crystal & system & theory & result \\
\hline
second transition state in the aqueous cleavage of the Si-N bond of Si(NHSiH3)3-NH2 (a cluster model of silicon nitride) by HO2⁻ (keeping its O-O bond) & 3 further explicit waters, etchant at 1 mol/L, associative path; at this point: H transfer & B3LYP-D4/C-PCM & magnitude of the imaginary frequency ν‡ 1012 cm^-1 \\
the transition state of the gas-phase protolysis Ru(MeCp)2 + HCl → Ru(MeCp)Cl + MeCpH & singlet path; MeCpH: 1-methylcyclopentadiene & ωB97X-D3(BJ) & magnitude of ν$_{imag}$ 328 cm^-1; sum of Hirshfeld charges on the atoms of the first reactant 0.50 e \\
transition state of the gas-phase abstraction Zr(N(CH3)2)4 + H → Zr(CH3NCH2)(N(CH3)2)3 + H2 & doublet path & ωB97X-D3(BJ) & magnitude of ν$_{imag}$ 1073 cm^-1; sum of Hirshfeld charges on the atoms of the first reactant 0.07 e; net spin population on the first reactant fragment 0.48 \\
first-order saddle point on the gas-phase protolysis pathway from Sn(CH$_{3}$)$_{4}$ + HI to Sn(CH$_{3}$)$_{3}$I + CH$_{4}$ & singlet path & ωB97X-D3(BJ) & magnitude of ν$_{imag}$ 1130 cm^-1; sum of Hirshfeld charges on the atoms of the first reactant 0.27 e \\
transition state of the gas-phase protolysis Cu(P(CH3)3)Cp + HCl → Cu(P(CH3)3)Cl + CpH & singlet path & ωB97X-D3(BJ) & magnitude of ν$_{imag}$ 32 cm^-1; sum of Hirshfeld charges on the atoms of the first reactant 0.06 e \\
transition state of the gas-phase ligand exchange MoO2(acac)2 + BH3 → MoH(O)2(acac) + BH2OC(CH3)(CHC(CH3)(O)) & singlet path, step 2 of 2; acac: acetylacetonate & ωB97X-D3(BJ) & magnitude of ν$_{imag}$ 82 cm^-1; sum of Hirshfeld charges on the atoms of the first reactant 0.05 e \\
first-order saddle point on the gas-phase protolysis pathway from Ru(NH$_{2}$)Cl$_{3}$ + NH$_{3}$ to Ru(NH$_{2}$)$_{2}$Cl$_{2}$ + HCl & singlet path & ωB97X-D3(BJ) & magnitude of ν$_{imag}$ 656 cm^-1; sum of Hirshfeld charges on the atoms of the first reactant -0.08 e \\
transition state of the gas-phase protolysis Ni(EtCp)2 + CH3OH → Ni(CH3O)(EtCp) + EtCpH & triplet path; EtCpH: 1-ethylcyclopentadiene & ωB97X-D3(BJ) & magnitude of ν$_{imag}$ 790 cm^-1; sum of Hirshfeld charges on the atoms of the first reactant 0.13 e; net spin population on the first reactant fragment 1.91 \\
transition state of the gas-phase silylation ScCp2Cl + Si2H6 → Sc(SiH3)Cp2 + SiH3Cl & singlet path & ωB97X-D3(BJ) & magnitude of ν$_{imag}$ 242 cm^-1; length of the additional Sc-H bond between the two reactants 2.20 Å; bond order (Mayer) of the additional Sc···H bonding interaction between the reactants 0.19; sum of Hirshfeld charges on the atoms of the first reactant 0.13 e \\
first-order saddle point of the gas-phase silylation reaction Ta(N(CH$_{3}$)$_{2}$)5 + SiH$_{2}$Cl$_{2}$ -> Ta(N(CH$_{3}$)$_{2}$)4(SiHCl$_{2}$) + HN(CH$_{3}$)$_{2}$ & singlet path, step 1 of 2 & ωB97X-D3(BJ) & magnitude of ν$_{imag}$ 1270 cm^-1; sum of Hirshfeld charges on the atoms of the first reactant 0.33 e \\
transition state of the gas-phase oxidative addition NbCp(CO)3 + CH3CH2I → Nb(C2H5)CpI(CO)3 & singlet path & ωB97X-D3(BJ) & magnitude of ν$_{imag}$ 466 cm^-1; sum of Hirshfeld charges on the atoms of the first reactant -0.05 e \\
first-order saddle point on the gas-phase protolysis pathway from SiBr$_{3}$F + HF to SiBr$_{2}$F$_{2}$ + HBr & singlet path & ωB97X-D3(BJ) & magnitude of ν$_{imag}$ 245 cm^-1; sum of Hirshfeld charges on the atoms of the first reactant -0.11 e \\